Calculations on a sheet of VSn2S5Se (Cm) (2 layers) with rVV10 (remark: doubtful) yield a work function of 6.1 eV.
With r2SCAN, we obtain for a (112̄0) slab of rhombohedral Pb₂Cd₂SnSe₅ (#166) (film thickness 6.3 Å) (remark: doubtful: the gap is so narrow that the bands may be crossed or inverted) a calculated band gap of 0.1 eV.
With SevenNet-0 (machine-learned potential), we obtain for antimony replacing arsenic (site 2 of 2) in tetragonal Ca₈As₅S (#82) (1 in every 10 substituted) a substitution energy of 0.5 eV.
With HISS, we obtain for a (1 0 1) slab of tetragonal RhPt₄Al₅ (#83) (film thickness 8.5 Å) a work function of 4.5 eV.
Calculations on a (1 0 0) slab of orthorhombic Zn₂AlNO₂ (#36) (film thickness 14.2 Å) with HSE06 yield a mean distance to the nearest neighbour of 1.858 Å, a distance between the film's outermost nuclei of 12.38 Å and a shortest distance between two atoms of 1.783 Å.
With r2SCAN+D3(BJ), we obtain for a two-dimensional crystal of monoclinic B₇N₄P₃ (#8) (2 monolayers) a calculated band gap of 1.1 eV.
With PBEsol, we obtain for Zr3Ti3Sn2Si (P-62m) a formation energy of -0.7 eV per atom.
With r2SCAN+rVV10, we obtain for a (1 0 0) slab of tetragonal ordered In₀.₈Al₀.₂As (#82) (film thickness 9.5 Å) an electron affinity of 3.8 eV.
Calculations on a neutral O interstitial in Ta3AlB8 (P6/mmm) (48-atom cell) with PBEsol yield a density of states within about 0.4 eV of the Fermi level of 0.228 states/eV per atom.
Calculations on lutetium replacing barium in Ruddlesden-Popper Ba₂ZrO₄ (1 in every 10 substituted) with PBEsol yield a substitution energy of 0.9 eV.
With r2SCAN, we obtain for a (0 1 0) slab of monoclinic Sc₆Ge₂PTe₃ (#12) (film thickness 5.9 Å) a mean distance to the nearest neighbour of 2.711 Å, a distance between the film's outermost nuclei of 4.302 Å and a shortest distance between two atoms of 2.558 Å.
With r2SCAN, we obtain for a film with its surfaces parallel to the (100) planes of MgY₄In₃ (approx. thickness: 10 Å, orientation: {110} (parent cubic basis)) a density of states within about 0.2 eV of the Fermi level of 0.735 states/eV per atom.
Calculations on a neutral palladium vacancy in monoclinic Y₂Pd₂Ga₃ (#12) (cell size N_atoms = 28) with LDA yield a density of states within about 0.4 eV of the Fermi level of 0.606 states/eV per atom.
Calculations on a (101̄1) slab of rhombohedral CoPd (#166) (film thickness 9.1 Å) with HSE06 (remark: doubtful: the cells may be in different spin or electronic states, so their differences needn't come from the stated change) yield a net magnetic moment of 1.2 μB per atom.
Calculations on zinc replacing cadmium in tetragonal Y₂CdGe₂ (#127) (1 in every 6 substituted) with r2SCAN yield a density of states within about 0.4 eV of the Fermi level of 0.271 states/eV per atom.
Calculations on orthorhombic Pt₆CoAl₂ (#69) with PET-OMat-S (machine-learned potential) yield a bulk modulus of 199 GPa.